Computed values

- cleavage of Al(C2H5)Cl2* into Al(C2H5)Cl* and Cl* on Al/Cu-terminated η2-CuAl(001) (setting with b shortest and a longest): rev-vdW-DF2 (remark: this method missed its lab check) forward barrier Ea,fwd, referenced to the adsorbed reactant 0.52 eV, transition-state energy referenced to the vapor-phase reactant -1.62 eV
- a free-standing (100) film of 6 cation layers cut from polar orthorhombic (Pca21) ZrO2, polar axis c, with 2 × (O replaced by NH) on each face per 26 Å² cell: one-shot HSE06 on r²SCAN+rVV10 orbitals and geometries (remark: not checked against measurements; the bare film is only metastable) reaction energy ΔE per replacement of O with NH on the pristine film, consuming NH3 and releasing H2O (negative if favourable) 1.041 eV
- Si4O5N2/Si(001), O atom (bonded to 3 Si at 1.75 to 1.92 Å; 4.7 Å from the defect's centre; 0.7 Å into the amorphous Si4O5N2 from the interface) at an N vacancy (charge +1; 1.6 Å into the amorphous Si4O5N2 from the interface) in a stack: r²SCAN ΔSCF on HSE06 geometries (remark: atoms' shifts narrowly missed their lab check; one small model of the interface) ΔEB(O 1s) referenced to the average line position inside the a-Si4O5N2 layer without the defect 1.16 eV
- amorphous-phase GeSe, reaction Ge-Ge + H2 → Ge-H + H-Ge of one molecule with one Ge-Ge bond, FS, typical 2.55 Å Ge–Ge bond with attacked Ge (2 Se, 2 Ge) and leaving Ge (3 Se, 1 Ge, angles to the bond 105°, 115°, 132°): r²SCAN+rVV10 (remark: a learned potential made the glass) Ge–Ge distance between the attacked center and the leaving atom 3.81 Å, Ge–H distance (attacked atom to the molecule's attacking atom) 1.54 Å, attacking hydrogen–transferred hydrogen separation 2.02 Å, d(Ge_leaving–H_transferred) 1.52 Å
- TS of the protolysis In(CH3O)(CH3)2(g) + CH3OH(g) → In(CH3O)2(CH3)(g) + CH4(g), via the spin-singlet route: ωB97X-D3(BJ) abs(ν_imag) 1403 cm^-1, sum of Hirshfeld charges on the atoms of the first reactant 0.10 e
- argutite (germanium dioxide), Ga atom occupying a Ge lattice site neighboring a Si atom occupying a Ge lattice site, charge +1, spin 1, about Cs symmetry, nucleus: Si with 6 O at 1.73 to 1.85 Å, part of the defect, 4.62 Å from the atom with the most spin: DD-PBE0 on HSE06 geometries (remark: the isotropic part lacks core polarization) ²⁹Si isotropic hyperfine coupling constant 9.94 MHz, anisotropic part b of the silicon-29 hyperfine interaction (where A∥ = a + 2b) -0.30 MHz
- breakdown of RhO(CH2CHCH2) already adsorbed on rhodium (100) into RhO* and CH2CHCH2*: rev-vdW-DF2 Rh–C distance in the transition state, breaking bond 3.09 Å, modulus of the imaginary harmonic frequency of the transition structure on a rigid slab 130 cm^-1, net Bader charge on the adsorbate in the activated complex -0.73 e, ZPE difference between transition state and initial state -0.04 eV
- 4H-SiC (P63mc), interstitial C next to interstitial H, net spin 0 μB at charge +1 and 1 μB at charge 0: HSE06 (remark: from an extrapolated curve; such barriers missed their lab check, and real ones can be far lower) classical electron-capture energy barrier from the crossing of the configuration-coordinate curves, initial charge +1 0.99 eV
- Cu(P(CH3)3)(acac) adsorbed on Al-terminated θ-CuAl2(001) precovered with 1.6 acac per nm², 1.83 nm² cell, acac: acetylacetonate: r²SCAN+rVV10//rev-vdW-DF2 (remark: the same calculation in rev-vdW-DF2 missed its lab check on clean surfaces; the surface itself rearranges; an adsorbed state may be short-lived; it may split as it lands; a bond is so stretched that an adsorbate may be little more than its pieces) adsorption energy relative to that on the clean surface (positive = destabilized) 0.00 eV
- amorphous InGaZnO4 of low density (5.24 g/cm³), Zn atom (bonded to 4 O; 3.34 Å from the defect) at an O vacancy (charge +2; the missing O was bonded to 1 In, 1 Ga and 1 Zn; nearest metals Ga at 2.4 Å, In at 2.5 Å, Zn at 2.6 Å, Ga at 2.8 Å and Zn at 3.3 Å): r²SCAN (remark: not checked against measurements; a learned potential made the glass; without the cell's charged background, about 0.2 eV higher per unit of positive charge; with the core hole its sign may differ) Zn 1s binding energy shift without final-state effects, relative to the Zn average in the defect-free film -0.12 eV, initial-state Zn 1s core-level binding energy shift relative to the same atom in the defect-free structure 0.01 eV
- α-cristobalite SiO2(101) surface with 4.9 single silanol groups per nm², band of the Si-O stretch of O bonded to Mo and Si (mixed with the Mo-O stretch of O bonded to Mo and Si; one mode per cell) at the reacting site after the step O-Mo(NMe2)3* → O-MoH(NMe2)2* + MeN=CH2 (earlier: Mo(NMe2)4 binds at O-H and loses NMe2 as HNMe2), cell area 1.6 nm²: PBEsol (remark: the product may have lower forms) average length of the stretching bonds 1.622 Å
- S3SeZn4 (P-43m), Fe atom occupying a Zn lattice site, atomically ordered alloy: r²SCAN with HSE06 band edges (remark: this method missed its lab check on levels) E_ZPL (electron capture, initial charge +1) 2.05 eV, lattice reorganization energy λ (e⁻ capture, initial q = +1) 0.25 eV, mean phonon energy ħω for electron capture at q = +1 31 meV, lower bound on the Huang–Rhys factor S for electron capture in charge state +1 8.1, classical nonradiative multiphonon (NMP) barrier for electron capture in charge state +1 3.22 eV, PL FWHM (300 K, electron capture, initial charge +1) 0.28 eV
- CuAu-type As2GaIn, Be atom occupying a Ga lattice site neighboring a vacancy on the As sublattice, In and Ga in alternate (001) planes (the real alloy is mostly random), charge +2, Cs symmetry, atom: the defect's Be, with 3 As as neighbours: r²SCAN largest principal self-force constant with all other atoms frozen 9.06 eV/Å², intermediate principal value of the onsite force-constant tensor Φii (all other atoms clamped) 8.55 eV/Å², smallest eigenvalue of the on-site force-constant matrix with all other atoms held fixed 2.91 eV/Å²
- Si0.5Ge0.5(100)-(2×1), with one H on each dimer atom, surface Ge atom (bonded to H and 2 Ge, and to Zn of the adsorbate; 0.1 Å above the adsorbate-free surface's top heavy atom) beside reacted ZnMe2 (split into CH3Zn (on Ge) and CH3 (on Si)), coverage 0.82 per nm²: r²SCAN+rVV10 (remark: one random arrangement of the alloy; other products may be lower) bond length d(Ge-H) 1.55 Å, Ge–Ge bond length 2.45 Å, Ge–Zn(ads) bond length 2.36 Å
- zircon-type ZrSiO4, vacancy on the O sublattice neighboring the H interstitial, charge -2, spin 1/2, about C1 symmetry, nucleus: O with 1 Si at 1.62 Å and 2 Zr at 2.19 to 2.21 Å, 3.71 Å from the atom with the most spin: DD-PBE0 on HSE06 geometries isotropic ¹⁷O hyperfine constant A_iso -6.59 MHz, ¹⁷O dipolar hyperfine coupling T (A∥ = a_iso + 2T) -2.19 MHz, quadrupolar coupling constant χ of oxygen-17 -2.79 MHz, site spin magnetisation (Voronoi-cell integration) 0.037 electrons
- ruthenium (P63/mmc), B-O interstitial pair, 96 atoms in the defect-free supercell: r²SCAN (remark: not checked against measurements; may not be converged with the cell's size; only an order of magnitude, with no vibrational entropy) equilibrium log₁₀[c_pair/(c1 c2)] in dilute solution at 100 °C (c1 and c2 for unpaired atoms, all concentrations per host atom) 1.7, equilibrium log₁₀[c_pair/(c1 c2)] in dilute solution at 400 °C (c1 and c2 for unpaired atoms, all concentrations per host atom) 1.4
- W2C (P-31m), Be migration by the vacancy mechanism, on W's site, paired with a vacancy of W: optB86b-vdW on r²SCAN geometries (remark: not checked against measurements) solute–vacancy binding enthalpy at 0 K (positive when the pair is bound) 0.10 eV
- F-modified Al(111) (7.3 F nm⁻² added to the bare surface), recoil ejection of AlF from the surface, outward normal recoil on the AlF moiety as a whole, bridging ligands shared with neighbours included, surface coordination 7 Al-Al/1 F-Al, Al 4.69 Å down from the highest atom, 0.83 nm² surface cell, 0 K, 5.364 eV, one trajectory: r²SCAN molecular dynamics maximum atomic displacement in the slab as the AlF clears the surface 0.75 Å
- iridium oxide (P42/mnm), one C atom captured by the Ir monovacancy, C coordinated by 3 O, vacancy formation energy included, C from CH4 releasing H2, removed Ir referenced to elemental Ir: r²SCAN+rVV10 on rescaled r²SCAN geometries (remark: not checked against measurements) dissolution energy neglecting zero-point vibrations 3.75 eV, ZPE-corrected solution energy (ZPE from r2SCAN) 3.26 eV
- aluminum nitride, Mg atom occupying an Al lattice site neighboring a vacancy on the Al sublattice, charge -1, spin 3/2, about Cs symmetry, nucleus: N with 3 Al at 1.86 to 1.89 Å, 3.49 Å from the atom with the most spin, mean of 2 alike: r²SCAN on HSE06 geometries e²Qq/h (¹⁴N) 4.85 MHz, site spin magnetisation (Voronoi-cell integration) 0.730 electrons
- ring-closed C(CH2CH3)CH2CH2CH2CH2 adsorbed on the aluminum-terminated (100) face of NiAl: optB88-vdW//rev-vdW-DF2 (remark: the same calculation in rev-vdW-DF2 missed its lab check) formation energy w.r.t. CH4(g) + H2(g) 4.15 eV
- ceria (CeO2), Au atom occupying a Ce lattice site, chemical potentials referenced to the elemental phases: HSE06 (remark: a hybrid suits this metal reservoir poorly; not checked against measurements) ΔHf (EF = E_VBM + Eg/2) 13.02 eV, favored charge state for the Fermi level at the gap center -1 e, formation energy E_f of the defect with charge +1 for a Fermi level at the top of the valence band 12.77 eV, formation energy E_f of the defect with charge -1 for a Fermi level at the top of the valence band 14.83 eV
- abstraction reaction ZrF4 + SiCl3 → ZrF3 + SiCl3F in the gas phase: transition-state theory with Eckart tunneling on ωB97M-V//ωB97X-D3(BJ) (remark: not checked against measurements) log₁₀ of the second-order rate constant (cm³ molecule⁻¹ s⁻¹) in the infinite-pressure limit at 100 °C -17.1, log₁₀ of the second-order rate constant (cm³ molecule⁻¹ s⁻¹) in the infinite-pressure limit at 200 °C -16.6, log₁₀ of the second-order rate constant (cm³ molecule⁻¹ s⁻¹) in the infinite-pressure limit at 300 °C -16.2, log₁₀ of the second-order rate constant (cm³ molecule⁻¹ s⁻¹) in the infinite-pressure limit at 400 °C -15.9
- surface reaction CHCHCHCHCCHCH_ads → CHCHCCHCHCHC_ads + H_ads on NiSi(010) terminated by both Ni and Si atoms (axis convention b < a < c): harmonic transition-state theory on RPBE//rev-vdW-DF2 log10 of the forward rate constant in s⁻¹ at 200 °C 3.3, log10 of the forward rate constant in s⁻¹ at 300 °C 5.0, log10 of the forward rate constant in s⁻¹ at 400 °C 6.2